{"formula": "PtPdTe3S", "case": "Au_Pt in a sheet, 1 in every 4 substituted", "xc": "SCAN+rVV10", "density of states within about 0.4 eV of the Fermi level [states/eV per atom]": 0.432}
{"formula": "M'-YTaO4", "sg": "P2/c", "case": "Pb substituting for Y, 1 in 4", "xc": "r2SCAN+rVV10", "substitution energy [eV]": 8.4}
{"formula": "trigonal MgCd2ZnSe4", "sg": "P3m1", "case": "(11-20) face, thickness t = 4.2 Å", "xc": "HSE06", "computed band gap [eV]": 3.4}
{"formula": "monoclinic ZrTiNbN3", "sg": "C2/c", "case": "(010) face, thickness t = 4.7 Å", "xc": "PBEsol", "density of states within about 0.2 eV of the Fermi level [states/eV per atom]": 0.613}
{"formula": "AlB2-type molybdenum diboride", "xc": "r2SCAN", "lattice constant a [Å]": 3.020, "lattice constant c [Å]": 3.327, "density [g/cm³]": 7.431, "mean distance to the nearest neighbour [Å]": 1.966, "shortest distance between two atoms [Å]": 1.744, "observed": "a = 3.05, c = 3.113 Å (AlB2 type), density = 7780 kg/m³ (AlB2 type)"}
{"formula": "orthorhombic Rb2AuBi", "sg": "Cmcm", "case": "Pt_Au, 1 in every 8 substituted", "xc": "r2SCAN", "net spin moment of the cell [μB]": 1, "largest spin moment on one atom [μB]": 0.274}
{"formula": "rhombohedral Sc2InS", "sg": "R3m", "xc": "PBEsol", "density of states within about 0.2 eV of the Fermi level [states/eV per atom]": 0.540, "mean Fermi velocity [10⁵ m/s]": 3.583, "shear modulus (Hill average) [GPa]": 47.18, "Young's modulus (Hill average) [GPa]": 118.5, "elastic constant C11 [GPa]": 133.7, "elastic constant C12 [GPa]": 44.28}
{"formula": "Hf6FeSn2", "sg": "P-62m", "xc": "PBEsol", "computed band gap [eV]": 0.0}
{"formula": "Ti2AlN MAX phase", "xc": "r2SCAN+D3(BJ)", "density of states within about 0.4 eV of the Fermi level [states/eV per atom]": 0.415}
{"formula": "monoclinic Zr3TiMo2N6", "sg": "C2/m", "xc": "MACE-MPA-0 (machine-learned potential)", "remark": "without LO-TO splitting", "top optical phonon [cm-1]": 553}
{"formula": "cubic LaPt4Zn", "sg": "F-43m", "case": "V_La (q = 0), vs. pure elements, 24 atoms/cell", "xc": "SevenNet-l3i5 (machine-learned potential)", "defect formation energy [eV]": 2.9}
{"formula": "Ta3IrRh2", "sg": "P4/mmm", "case": "(101) surface, 8.3 Å film", "xc": "HSE06", "remark": "doubtful: it includes the strain energy of another functional's geometry", "surface energy [J/m2]": 3.0}
{"formula": "La2AsSb", "sg": "P4/mmm", "case": "(110) surface, 12.6 Å film", "xc": "r2SCAN", "surface energy [J/m2]": 0.5}
{"formula": "tetragonal Sc2FeS4", "sg": "I41/amd", "case": "V_Sc (q = 0), supercell of 28 atoms", "xc": "HSEsol", "net spin moment of the cell [μB]": 19}
{"formula": "orthorhombic ScPtGaAl", "sg": "Cmc21", "xc": "HSE06", "computed band gap [eV]": 0.0}
{"formula": "cubic La4PoTe3", "sg": "Pm-3m", "case": "Sn_Po, 1 in every 4 substituted", "xc": "LDA", "remark": "doubtful", "substitution energy [eV]": 0.6}
{"formula": "Ir", "sg": "P63/mmc", "case": "(0001) surface, 11.1 Å film", "xc": "HSE06", "work function [eV]": 5.8, "observed": "Ir (phase not stated): work function = 5.4 eV (Richardson work function, thermionic emission)"}
{"formula": "orthorhombic Pd7SnP2", "sg": "Fmmm", "case": "(110) face, thickness t = 4.0 Å", "xc": "PBEsol", "surface energy [J/m2]": 1.3}
{"formula": "tetragonal SrZnBiSb", "sg": "I4/mmm", "xc": "PBEsol", "remark": "without LO-TO splitting", "top optical phonon [cm-1]": 173}
{"formula": "scandium aluminate perovskite", "sg": "Pnma", "case": "Ti_Sc, 1 in every 8 substituted", "xc": "r2SCAN", "net spin moment of the cell [μB]": 1, "largest spin moment on one atom [μB]": 0.800}
{"formula": "orthorhombic Be2Zn3SSe4", "sg": "Imm2", "xc": "PBEsol", "mean electron mass [m_e]": 0.17}
{"formula": "HfPt2", "case": "(101) film, t_film ≈ 13 Å, surface ∥ parent {301}_tet, Cu replacing the outermost Pt", "xc": "r2SCAN", "computed band gap [eV]": 0.0}
{"formula": "hexagonal HfRuGa", "sg": "P-62m", "case": "(10-10) face, thickness t = 6.1 Å", "xc": "AM05", "density of states within about 0.2 eV of the Fermi level [states/eV per atom]": 1.027}
{"formula": "rhombohedral Cu7Al", "sg": "R-3m", "case": "(11-20) face, thickness t = 3.9 Å", "xc": "EAM (force field)", "surface energy [J/m2]": 1.7}
{"formula": "rhombohedral La4AgZn2Al", "sg": "R-3m", "case": "Ga_Al, 1 in every 4 substituted", "xc": "PBEsol", "density of states within about 0.4 eV of the Fermi level [states/eV per atom]": 0.929}
{"formula": "tetragonal Fe2IrAl3", "sg": "P4/mmm", "xc": "HSE03", "computed band gap [eV]": 0.0}
{"formula": "rhombohedral Sn4GeTe5", "sg": "R-3m", "case": "(11-20) face, thickness t = 4.4 Å", "xc": "HSE06", "computed band gap [eV]": 1.0}
{"formula": "rhombohedral Mg2STe", "sg": "R3m", "case": "V_Mg (q = 0) (next to 3 S and 1 Te), vs. pure elements, 64 atoms/cell", "xc": "PBEsol", "defect formation energy [eV]": 4.1}
{"formula": "monoclinic Hf2TiN3", "sg": "P21/m", "case": "C_N (next to 5 Hf and 1 Ti), 1 in every 12 substituted", "xc": "HSE06", "density of states within about 0.4 eV of the Fermi level [states/eV per atom]": 0.288}
{"formula": "orthorhombic Zr2CuGe4", "sg": "Cmcm", "case": "(001) face, thickness t = 9.4 Å", "xc": "SG4", "remark": "doubtful: it includes the strain energy of another functional's geometry", "surface energy [J/m2]": 1.8}
{"formula": "monoclinic Ti2V2C3", "sg": "C2/m", "case": "(010) face, thickness t = 6.0 Å", "xc": "r2SCAN", "remark": "doubtful: it includes the strain energy of another functional's geometry", "surface energy [J/m2]": 3.5}
{"formula": "HfZr4Ag", "sg": "P4/mmm", "xc": "PET-OMat-S (machine-learned potential)", "volume [Å³/atom]": 22}